Computed values

formula, space group, system, theory, result
Ti3CN2 (10-10) surface, P-3m1, 7.9 Å film, PBE, avg. NN distance r_NN 1.985 Å; film thickness measured between the outermost atomic centers 6.605 Å; shortest nearest-neighbor distance 1.895 Å
ZrO2 (zirconia), P42/nmc, "(100) face, 9.0 Å film", PBEsol, avg. NN distance r_NN 2.052 Å; film thickness measured between the outermost atomic centers 7.296 Å; shortest nearest-neighbor distance 2.011 Å
PdCuSn2 (010) surface, Pnnm, 14.1 Å film, PBEsol, avg. NN distance r_NN 2.628 Å; film thickness measured between the outermost atomic centers 12.52 Å; shortest nearest-neighbor distance 2.590 Å
IrPtGeSi (010) surface, P21/m, 7.3 Å film, PBE, avg. NN distance r_NN 2.398 Å; film thickness measured between the outermost atomic centers 5.714 Å; shortest nearest-neighbor distance 2.350 Å
Sb2O2BrI, P4mm, "free-standing 2D crystal, 1 layer", PBE+D3(BJ), avg. NN distance r_NN 2.584 Å; vertical distance between the top and bottom atoms 5.850 Å; lattice parameter along the a axis 3.840 Å
TiSn2S4Se2, C2/m, "free-standing 2D crystal, 2 layers", PBE+D3(BJ), avg. NN distance r_NN 2.530 Å; vertical distance between the top and bottom atoms 9.001 Å; average spacing between neighboring layers 5.885 Å
PtNiGeSi (010) surface, Pmc21, 17.7 Å film, PBEsol, avg. NN distance r_NN 2.338 Å; film thickness measured between the outermost atomic centers 16.16 Å; shortest nearest-neighbor distance 2.292 Å
HfMoN2 (11-20) surface, P-6m2, 5.5 Å film, PBE, avg. NN distance r_NN 2.106 Å; film thickness measured between the outermost atomic centers 4.402 Å; shortest nearest-neighbor distance 2.018 Å
Sc2TaNbO8, Immm, "(001) surface, 3.4 Å film", r2SCAN, avg. NN distance r_NN 2.011 Å; film thickness measured between the outermost atomic centers 2.486 Å; shortest nearest-neighbor distance 1.996 Å
Pd2TeSe3 (100) surface, P21, 18.2 Å film, PBE, avg. NN distance r_NN 2.460 Å; film thickness measured between the outermost atomic centers 17.19 Å; shortest nearest-neighbor distance 2.403 Å
WGeSi (100) surface, I4mm, 4.9 Å film, PBEsol, avg. NN distance r_NN 2.511 Å; film thickness measured between the outermost atomic centers 3.558 Å; shortest nearest-neighbor distance 2.419 Å
YIn2N3 (010) surface, Immm, 9.7 Å film, PBE, avg. NN distance r_NN 2.334 Å; film thickness measured between the outermost atomic centers 7.243 Å; shortest nearest-neighbor distance 2.306 Å